Computed values

Crystal	Symmetry	Case	Functional	Remark	Result
RuIr₂Co₂ intermetallic	-	(0001) slab, slab thickness of about 10 Å, surface indexed in the ordered cell	DFT-PBEsol	doubtful	net magnetic moment μ 0.55 μB/atom
SrLaCoH6	F-43m	-	HISS	-	largest atomic spin magnetic moment 1.462 μ_B
scandium silver telluride ScAgTe₂	P4̄2₁m	(001) facet, 18.2 Å slab	mBEEF	-	electron affinity 4.35 eV
Zr₅InPb₃ intermetallic	P6₃/mcm	Mo replacing Zr (7-fold site), 1 in every 20 substituted	DFT-r2SCAN	-	lattice parameter along the a axis 8.870 Å; c-axis length 5.985 Å; average distance from the dopant site to its 7 nearest neighbors 2.952 Å; relative change in mean atomic volume -1.126 %
Hf₄IrCo₃ intermetallic	R3̄m	neutral Co on the Ir site, pure-element reservoirs, 32-atom supercell	SevenNet-0 (machine-learned potential)	-	energy of formation 1.11 eV
BaCu2P2	P4/nmm	-	PBEsol+D3(BJ)	doubtful: it includes the strain energy of another functional's geometry	formation energy per atom -0.56 eV atom⁻¹
Ta6CuPd3	Amm2	-	DFT-r2SCAN	-	density of states within about 0.4 eV of the Fermi energy 0.672 states/eV per atom; mixing enthalpy with respect to I4/mmm Ta₃Pd₂ and I4/mmm Ta₃Cu₂ -12.54 meV per atom
scandium chromium sulfide Sc₃CrS₆	R3̄	Br replacing S, Br doping level: 16.7%	PBEsol+DMFT	-	highest long-lived on-site d-electron moment in the paramagnetic (PM) phase 3.947 μ_B; instantaneous d-shell moment (maximum over sites) 4.044 μ_B
tungsten ruthenium cobalt silicide WRu₃CoSi₅	P4mm	Cu replacing Ru (next to 1 Co, 4 Ru, 8 Si and 1 W), 1 in every 12 substituted	HISS	-	density of states within about 0.4 eV of the Fermi energy 0.299 states/eV per atom
α-PbO₂	-	(010) facet, 8.9 Å slab	r2SCAN+rVV10	-	γ_surf 1.25 J/m^2
vanadium tungsten tantalum sulfide VW₂TaS₈	P3m1	neutral W vacancy (site 1 of 2), simulation box of 36 atoms	DFT-PBEsol	-	density of states within about 0.4 eV of the Fermi energy 0.353 states/eV per atom; spin polarisation near the Fermi level -10.92 %; largest atomic spin magnetic moment 1.079 μ_B
HfTiZnGa intermetallic	I4̄m2	-	TM	doubtful: it includes the strain energy of another functional's geometry	formation energy per atom -0.38 eV atom⁻¹
V3Cr3Ge2	R32	(10-10) surface, 5.6 Å film	DFT-PBEsol	doubtful	avg. NN distance rNN 2.336 Å; z_max − z_min of the slab's atomic positions 4.461 Å; minimum nearest-neighbour distance 2.127 Å
Zr₃TiCd₂Au₂ intermetallic	P2₁/m	-	DFT-r2SCAN	-	formation energy per atom -0.31 eV atom⁻¹
lanthanum rhodium cobalt boride La₂Rh₃Co₂B₄	Fmmm	neutral Rh on the La site, pure-element reservoirs, 33-atom supercell	DFT-PBEsol	-	energy of formation 1.99 eV
Y3Ag3Si2Ge	P-62m	(10-10) surface, 6.0 Å film	DFT-PBEsol	-	density of states within about 0.2 eV of the Fermi energy 0.434 states/eV per atom